Simulation summary

| Formula | System | Functional | Remark | Result |
|---|---|---|---|---|
| the reaction Al(CH3)2(Cp)* → Al(CH3)2* + (Cp)* on Al/Ru-terminated RuAl(110) | - | rev-vdW-DF2 | this method missed its lab check; further bonds break past the saddle | transition-state energy referenced to the vapor-phase reactant -2.61 eV |
| (CH₃)₃CNH₂(a) → CH₃C(CH₂)(CH₃)NH₂(a) + H(a) on the Mo(110) surface with a preadsorbed fluorine density of 10.7 atoms/nm² | cell cross-section 1.12 nm^2 | rev-vdW-DF2 | this method missed its lab check on clean surfaces' barriers; the layer has a lower arrangement that the search missed; the layer rearranges into a higher form than its reference, and a lower one may exist; any barrier to entering the layer is left out | transition-state energy referenced to the vapor-phase reactant -0.66 eV |
| reaction Ni(iPr-dad)2* → Ni(iPr-dad)* + iPr-dad* on Ni/Si-terminated NiSi(111) precovered with 3.9 I per nm² | 1.54 nm² cell, iPr-dad: 1,4-diisopropyl-1,4-diazabutadiene | optB88-vdW//rev-vdW-DF2 | the same calculation in rev-vdW-DF2 missed its lab check on clean surfaces' barriers; a lower path may have been missed; any barrier to entering the layer is left out | transition-state energy referenced to the vapor-phase reactant -0.65 eV |
| the reaction HCOOH* → COOH* + H* on Rh(111) precovered with 1.3 (Cp) per nm² | 1.57 nm² cell | r2SCAN+rVV10//rev-vdW-DF2 | the same calculation in rev-vdW-DF2 missed its lab check on clean surfaces' barriers; any barrier to entering the layer is left out; the slab's lower magnetic state isn't used | transition-state energy referenced to the vapor-phase reactant -0.62 eV |
| the reaction Ru(Me-amd)2(CO)2* → Ru(CH3NC(CH3)NCH2)(Me-amd)(CO)2* + H* on Ru(10-15) precovered with 10.6 B per nm² | 1.69 nm² cell, Me-amd: N,N'-dimethylacetamidinate | r2SCAN+rVV10//rev-vdW-DF2 | the same calculation in rev-vdW-DF2 missed its lab check on clean surfaces' barriers; the barrier may be far too high, as the path may not begin at the reactant's lowest pose; the surface itself rearranges; the search may have missed a lower arrangement of the layer | transition-state energy referenced to the vapor-phase reactant -3.01 eV |
| SiH₂Cl₂* → SiH₂Cl* + Cl* step on NbSi₂(101̄2) with Si termination and 9.1 Cl per nm² preadsorbed | cell cross-section 1.53 nm^2 | optB88-vdW//rev-vdW-DF2 | the same calculation in rev-vdW-DF2 missed its lab check on clean surfaces' barriers; the layer has a lower arrangement that the search missed; the surface itself rearranges; counts from the reactant's rearranged layer; the top may be too high, as its layer is in a higher form than the reactant's; the search may have missed a lower arrangement of the layer; may include a further rebuilding of the surface; any barrier to entering the layer is left out; only an estimate, as no saddle converged | transition-state energy referenced to the vapor-phase reactant 1.47 eV |
| SiH₃N(CH₃)₂* → SiH₂N(CH₃)₂* + H* step on IrSi(011) with Si termination, axes b < a < c, and 5.1 F per nm² preadsorbed | cell cross-section 1.57 nm^2 | r2SCAN+rVV10//rev-vdW-DF2 | the same calculation in rev-vdW-DF2 missed its lab check on clean surfaces' barriers; any barrier to entering the layer is left out; only an estimate, as no saddle converged | transition-state energy referenced to the vapor-phase reactant -1.15 eV |
| reaction Ir(cod)(Cp)* → Ir(cyclo[CCH2CH2CHCHCH2CH2CH])(Cp)* + H* on Ir(211) precovered with 5.5 H per nm² | 1.82 nm² cell, cod: 1,5-cyclooctadiene | r2SCAN+rVV10//rev-vdW-DF2 | the same calculation in rev-vdW-DF2 missed its lab check on clean surfaces' barriers; the barrier may be far too high, as the path may not begin at the reactant's lowest pose | transition-state energy referenced to the vapor-phase reactant -2.41 eV; ΔEa,app (covered − clean), with gas-phase reference states 1.06 eV |
| SiH₃F(a) → SiH₂F(a) + H(a) on CoSi₂(110)-Co/Si | - | optB88-vdW//rev-vdW-DF2 | the same calculation in rev-vdW-DF2 missed its lab check; it probably has a faster way to split; a reactant or product has no intact minimum | transition-state energy referenced to the vapor-phase reactant 0.11 eV |
| cleavage of Si₂Cl₆* into SiCl₂SiCl₃* + Cl* on a C54-type TiSi₂(111) slab terminated by Si and pre-covered by 8.8 Cl per nm² | cell cross-section 1.36 nm^2 | optB88-vdW//rev-vdW-DF2 | the same calculation in rev-vdW-DF2 missed its lab check on clean surfaces' barriers; the layer has a lower arrangement that the search missed; the surface itself rearranges; counts from the reactant's rearranged layer; the search may have missed a lower arrangement of the layer; may include a further rebuilding of the surface | transition-state energy referenced to the vapor-phase reactant 1.28 eV |
| reaction Cu(P(CH3)3)(acac)* → Cu(CH3C(O)CHC(CH2)O)(P(CH3)3)* + H* on Al-terminated θ-CuAl2(001) precovered with 1.6 acac per nm² | 1.83 nm² cell, acac: acetylacetonate | rev-vdW-DF2 | this method missed its lab check on clean surfaces' barriers; the surface itself rearranges; any barrier to entering the layer is left out | transition-state energy referenced to the vapor-phase reactant -2.04 eV |
| reaction SiHCl₃* → SiHCl₂* + Cl* on Si-terminated TaSi₂(101̄2) precovered with 7.9 CH₃O per nm² | cell cross-section 1.53 nm^2 | rev-vdW-DF2 | this method missed its lab check on clean surfaces' barriers; the layer has a lower arrangement that the search missed; the surface itself rearranges; counts from the reactant's rearranged layer; the top may be too high, as its layer is in a higher form than the reactant's; the search may have missed a lower arrangement of the layer; may include a further rebuilding of the surface; the barrier may be too low, as DFT didn't follow the whole path | transition-state energy referenced to the vapor-phase reactant 0.40 eV |